First-principles data

With HSE06 with spin–orbit coupling, we obtain for p-type carriers in Cd2As3I in C2/c, No. 15 a S (600 K, doping 1e+18 cm⁻³) of 638 uV/K, a S (600 K, doping 1e+19 cm⁻³) of 441 uV/K, a S (600 K, doping 1e+20 cm⁻³) of 257 uV/K and a S (600 K, doping 1e+21 cm⁻³) of 115 uV/K.

Calculations on p-type carriers in costibite cobalt antimony sulfide with r2SCAN with spin–orbit coupling (remark: The undoped crystal's own electrons and holes change the coefficient by 10 μV/K or more up to 10²⁰ per cm³ at 300 K, up to 10²⁰ at 600 K and up to 10²⁰ at 900 K, and the second set's often at heavier doping and lower temperature too. Those values, of which some even have their sign reversed, hang on the overlap, and on giving electrons and holes the same relaxation time. r2SCAN can close a real gap. HSE06 gives these bands a gap of 0.58 eV) yield a S (600 K, doping 1e+18 cm⁻³) of 9 uV/K, a S (600 K, doping 1e+19 cm⁻³) of 15 uV/K, a S (600 K, doping 1e+20 cm⁻³) of 64 uV/K and a S (600 K, doping 1e+21 cm⁻³) of 56 uV/K.

Calculations on p-type carriers in Cu6TaVS8 in P-4m2, No. 115 with r2SCAN with spin–orbit coupling (remark: The undoped crystal's own electrons and holes change the coefficient by 10 μV/K or more up to 10¹⁸ per cm³ at 900 K, and the second set's often at heavier doping and lower temperature too. Those values hang on the gap, and on giving electrons and holes the same relaxation time. r2SCAN usually makes a gap too narrow. HSE06 gives these bands a gap of 2.14 eV) yield a S (600 K, doping 1e+18 cm⁻³) of 691 uV/K, a S (600 K, doping 1e+19 cm⁻³) of 493 uV/K, a S (600 K, doping 1e+20 cm⁻³) of 300 uV/K and a S (600 K, doping 1e+21 cm⁻³) of 124 uV/K.

Calculations on holes in HfFeIrAl in F-43m with r2SCAN with spin–orbit coupling (remark: The undoped crystal's own electrons and holes change the coefficient by 10 μV/K or more up to 10¹⁹ per cm³ at 600 K and up to 10²⁰ at 900 K, and the second set's often at heavier doping and lower temperature too. Those values hang on the gap, and on giving electrons and holes the same relaxation time. HSE06 gives these bands a gap of 1.40 eV) yield a S (600 K, doping 1e+18 cm⁻³) of 163 uV/K, a S (600 K, doping 1e+19 cm⁻³) of 310 uV/K, a S (600 K, doping 1e+20 cm⁻³) of 161 uV/K and a S (600 K, doping 1e+21 cm⁻³) of 75 uV/K.

With HSE06 with spin–orbit coupling, we obtain for p-type carriers in rubidium tetrafluoroaluminate in P4/mbm, No. 127 a S (600 K, doping 1e+18 cm⁻³) of 861 uV/K, a S (600 K, doping 1e+19 cm⁻³) of 662 uV/K, a S (600 K, doping 1e+20 cm⁻³) of 464 uV/K and a S (600 K, doping 1e+21 cm⁻³) of 268 uV/K.

With HSE06 with spin–orbit coupling, we obtain for p-type carriers in C6H12O14P2Zn in P-1, No. 2 (remark: The holes are so heavy that they may hop rather than move in bands, which the calculation assumes) a S (600 K, doping 1e+18 cm⁻³) of 779 uV/K, a S (600 K, doping 1e+19 cm⁻³) of 580 uV/K, a S (600 K, doping 1e+20 cm⁻³) of 382 uV/K and a S (600 K, doping 1e+21 cm⁻³) of 183 uV/K.

With r2SCAN with spin–orbit coupling, we obtain for p-type carriers in K3Sb2(NO3)2F7 in C2/m, No. 12 (remark: The holes are so heavy that they may hop rather than move in bands, which the calculation assumes) a S (600 K, doping 1e+18 cm⁻³) of 787 uV/K, a S (600 K, doping 1e+19 cm⁻³) of 589 uV/K, a S (600 K, doping 1e+20 cm⁻³) of 391 uV/K and a S (600 K, doping 1e+21 cm⁻³) of 193 uV/K.

With HSE06 with spin–orbit coupling, we obtain for holes in YInSeS in P-6m2 a S (600 K, doping 1e+18 cm⁻³) of 430 uV/K, a S (600 K, doping 1e+19 cm⁻³) of 238 uV/K and a S (600 K, doping 1e+20 cm⁻³) of 83 uV/K.

With r2SCAN with spin–orbit coupling, we obtain for electrons as charge carriers in SrTiGe2O7 in C2, No. 5 (remark: The electrons are so heavy that they may hop rather than move in bands, which the calculation assumes) a S (600 K, doping 1e+18 cm⁻³) of -801 uV/K, a S (600 K, doping 1e+19 cm⁻³) of -603 uV/K, a S (600 K, doping 1e+20 cm⁻³) of -404 uV/K and a S (600 K, doping 1e+21 cm⁻³) of -202 uV/K.

With r2SCAN with spin–orbit coupling, we obtain for p-type carriers in orthorhombic perovskite yttrium indium oxide a S (600 K, doping 1e+18 cm⁻³) of 675 uV/K, a S (600 K, doping 1e+19 cm⁻³) of 478 uV/K, a S (600 K, doping 1e+20 cm⁻³) of 288 uV/K and a S (600 K, doping 1e+21 cm⁻³) of 144 uV/K.

Calculations on holes in GaAl3N4 in Cm with HSE06 with spin–orbit coupling yield a S (600 K, doping 1e+18 cm⁻³) of 703 uV/K, a S (600 K, doping 1e+19 cm⁻³) of 505 uV/K, a S (600 K, doping 1e+20 cm⁻³) of 315 uV/K and a S (600 K, doping 1e+21 cm⁻³) of 163 uV/K.

Calculations on p-type carriers in AgZnGaS3 in Cm, No. 8 with r2SCAN with spin–orbit coupling yield a S (600 K, doping 1e+18 cm⁻³) of 672 uV/K, a S (600 K, doping 1e+19 cm⁻³) of 474 uV/K, a S (600 K, doping 1e+20 cm⁻³) of 277 uV/K and a S (600 K, doping 1e+21 cm⁻³) of 92 uV/K.

With r2SCAN with spin–orbit coupling, we obtain for electrons as charge carriers in BaSbF5 in Pbcm, No. 57 a S (600 K, doping 1e+18 cm⁻³) of -607 uV/K, a S (600 K, doping 1e+19 cm⁻³) of -411 uV/K, a S (600 K, doping 1e+20 cm⁻³) of -232 uV/K and a S (600 K, doping 1e+21 cm⁻³) of -86 uV/K.

With HSE06 with spin–orbit coupling, we obtain for electrons in Zn2In2S5 in P63mc a S (600 K, doping 1e+18 cm⁻³) of -387 uV/K, a S (600 K, doping 1e+19 cm⁻³) of -196 uV/K and a S (600 K, doping 1e+20 cm⁻³) of -59 uV/K.

Calculations on holes in Mg3Hg2Se5 in I-4m2 with HSE06 with spin–orbit coupling yield a S (600 K, doping 1e+18 cm⁻³) of 630 uV/K, a S (600 K, doping 1e+19 cm⁻³) of 432 uV/K, a S (600 K, doping 1e+20 cm⁻³) of 243 uV/K and a S (600 K, doping 1e+21 cm⁻³) of 78 uV/K.

Calculations on p-type carriers in TcP3 in Pnma, No. 62 with r2SCAN with spin–orbit coupling (remark: The undoped crystal's own electrons and holes change the coefficient by 10 μV/K or more up to 10¹⁹ per cm³ at 600 K and up to 10²⁰ at 900 K, and the second set's often at heavier doping and lower temperature too. Those values, of which some even have their sign reversed, hang on the gap, and on giving electrons and holes the same relaxation time. r2SCAN usually makes a gap too narrow. HSE06 gives these bands a gap of 0.90 eV) yield a S (600 K, doping 1e+18 cm⁻³) of 77 uV/K, a S (600 K, doping 1e+19 cm⁻³) of 393 uV/K, a S (600 K, doping 1e+20 cm⁻³) of 262 uV/K and a S (600 K, doping 1e+21 cm⁻³) of 112 uV/K.